Calculated properties

Q: What does HSE06 give for substitutional ruthenium on the titanium site (RuTi) in rhombohedral ordered PbZr0.5Ti0.5O3 (space group R3m) (remark: less sure for a partly filled d or f shell; a charge may not be stable; the carriers may be the host's own; the host's gap is unsure)?
A: The E_CBM - E(2-/4-) is 0.04 eV.

Q: What does HISS give for O interstitial in amorphous In-Zn-O (In:Zn = 1:1) (at a site where it rests at charge 0 as a peroxide ion, with O bonded to Zn at 1.99 Å, Zn at 2.16 Å, In at 2.21 Å, and O bonded to Zn at 2.12 Å, Zn at 2.19 Å, In at 2.30 Å) (remark: a learned potential made the glass; not checked against measurements, and a related check on crystals missed; a single hole may be bound too weakly; one site in one model; includes a lasting rearrangement of the glass)?
A: The E_CBM - E(0/-) is 0.78 eV, the E_CBM - E(-/2-) is 1.50 eV and the E(-/2-) - E_VBM is 1.45 eV.

Task: estimate the DD-PBE0 result for substitutional N on the O site in amorphous Ga-Zn-O (Ga:Zn = 2:1) (on a host O site, original nearest neighbours Ga (1.80 Å), Ga (1.84 Å) and Zn (2.13 Å)) (remark: a learned potential made the glass; not checked against measurements, and a related check on crystals missed; one site in one model).
Answer: E_CBM - E(+/-) 1.96 eV and E(+/-) - E_VBM 2.28 eV

Task: estimate the r2SCAN result for substitutional N on the O site in amorphous Ga-Zn-O (Ga:Zn = 1:1) (mean across sites) (remark: a learned potential made the glass; not checked against measurements, and a related check on crystals missed; the RPA puts such levels lower in energy).
Answer: E_CBM - E(+/-) 1.16 eV

Task: estimate the r2SCAN result for oxygen vacancy in amorphous indium–hafnium–zinc oxide (In:Hf:Zn atomic ratio 3:1:2) (mean across sites) (remark: a learned potential made the glass; not checked against measurements; the RPA puts such levels lower in energy; some of its traps are shallow in r2SCAN, and may ionise in a larger cell; leaves out sites that trap nothing; at some sites another trap is over 1 eV lower).
Answer: E_CBM - E(2+/0) -0.49 eV, EC − ε(+2/0) after any downhill hop in each charge state -0.58 eV and +2/0 thermodynamic charge-state transition level below the conduction band minimum, one site for both charges -0.09 eV

Q: What does HSE06 give for H_i in a-SnO2 (mean of the samples) (remark: a learned potential made the glass; not checked against measurements; the RPA puts such levels lower in energy; some of its traps are shallow in r2SCAN, and may ionise in a larger cell)?
A: The thermodynamic (+1/-1) level measured downwards from the conduction band minimum, with the site optimized separately for each charge state is -0.65 eV.

Task: estimate the HSE06 result for Au on Mo's site in 2H-MoS2 (space group P63/mmc) (remark: spin-orbit coupling matters here, and is left out; less sure for a partly filled d or f shell; a charge may not be stable; a lower state may be missing).
Answer: E_CBM - E(-/2-) 0.08 eV

Q: What does HISS give for interstitial O in amorphous In-Ga-Zn oxide (In:Ga:Zn = 2:1:3) (at a site where it rests at charge 0 as a peroxide ion, with O bonded to Zn at 2.01 Å, Ga at 2.13 Å, Zn at 2.39 Å, and O bonded to Zn at 1.98 Å, Zn at 2.09 Å, In at 2.50 Å) (remark: a learned potential made the glass; not checked against measurements, and a related check on crystals missed; a single hole may be bound too weakly; one site in one model; includes a lasting rearrangement of the glass)?
A: The E_CBM - E(-/2-) is 1.13 eV and the E(-/2-) - E_VBM is 1.86 eV.

Task: estimate the HISS result for hydrogen interstitial in melt-quenched amorphous InGaZnO4 (270 K/ps) (mean across sites) (remark: a learned potential made the glass; not checked against measurements; some of its traps are shallow in r2SCAN, and may ionise in a larger cell).
Answer: E_CBM - E(+/-) -0.26 eV and EC − ε(+1/-1) after any downhill hop in each charge state -0.23 eV

Q: What does HSE06 give for H interstitial in amorphous In-Ge-O (In:Ge = 5:1) (N = 155 atoms, sample 1) (remark: a learned potential made the glass; not checked against measurements; the RPA puts such levels lower in energy)?
A: The charge transition level ε(+1/-1) below the CBM using the lowest-energy site of each charge state (-1 state restricted to the hydride) is -1.18 eV.

Task: estimate the HISS result for interstitial H in amorphous In-W oxide (In:W = 14:1) (mean over samples) (remark: a learned potential made the glass; not checked against measurements; single trapped electrons weren't searched, and may be lower in hybrids).
Answer: charge transition level ε(+1/-1) below the CBM using the lowest-energy site of each charge state (-1 state restricted to the hydride) -0.84 eV

Task: estimate the HSE06 (relaxed in HSE06) result for fluorine substituting for oxygen in amorphous indium gallium zinc oxide (In:Ga:Zn = 10:1:1) (mean across sites) (remark: a learned potential made the glass; not checked against measurements; some sites trap no further electrons; some of its traps are shallow in r2SCAN, and may ionise in a larger cell).
Answer: E_CBM - E(+/-) -1.07 eV